Calculations on the F–Hf complex (FO–HfAl) in corundum (Al2O3) (charge 0, atom: O with 2 Al at 1.77 to 1.79 Å and 1 Hf at 2.05 Å, 2.0 Å from the defect) with PBEsol ΔSCF on r2SCAN geometries (remark: such values missed their lab check) yield an EB(O 1s) − EB(O 1s, perfect crystal) of -1.04 eV.